Computed values

According to r2SCAN, Au<sub>3</sub>PSe<sub>4</sub> (Pmn2<sub>1</sub>) (remark: the crystal is unstable) has an energy released on O<sub>2</sub> uptake of 7.18 eV per molecule. According to r²SCAN+rVV10, In<sub>2</sub>TeS<sub>4</sub> (I-4) (remark: the crystal is unstable) has an energy released on O<sub>2</sub> uptake of 4.28 eV per molecule. According to r²SCAN+rVV10, CuInTeS (I212121) (remark: the crystal is unstable) has an energy released on O<sub>2</sub> uptake of 5.28 eV per molecule. At the r2SCAN level, beta-ZnP2 (P21/c) shows an energy released on O<sub>2</sub> uptake of 6.33 eV per molecule and a first-step gravimetric O<sub>2</sub> capacity of 75.4 %.